{"formula": "amorphous MoO3 with 4.1 OH per nm² (a model of molybdenum's native oxide) versus amorphous SiO2 with 4.1 OH per nm²", "case": "initial uptake of MoCl5 after the inhibitor butanethiol (100 Pa; a layer with a one-molecule gap in each cell wherever it stays), precursor at 10 Pa", "xc": "transition-state theory on rev-vdW-DF2//r2SCAN+rVV10 (no better than guessing on published processes)", "remark": "this method missed its lab check on sticking probabilities; first steps on ideal surfaces, not a film's selectivity; one patch of a glass that a learned potential made; the limits are for a further step that takes 1 s or no time; the slab has a lower form; this approach missed its lab check on selectivity; uptake on SiO2 may be too low; uptake on oxidised Mo is rough", "lower limit of log10(uptake rate on oxidized Mo / uptake rate on SiO2) at 250 °C": -1.5, "upper estimate of the log10 relative uptake rate, surface-oxidized Mo versus SiO2, at 250 °C": 1.9}